Calculated properties

According to HSE06+D3, Zn2TeSe (R3m) has a formation enthalpy of -0.65 eV per atom.
At the r²SCAN+rVV10 level, Hg₃SbI₂Cl (Pm) shows a formation enthalpy of -0.34 eV per atom.
At the r²SCAN+rVV10 level, CuHg2AlSe4 (I-42m) shows a formation enthalpy of -0.47 eV per atom.
At the r²SCAN+rVV10 level, monocalcium gallate (CaGa₂O₄) (P2₁) shows a formation enthalpy of -2.47 eV per atom.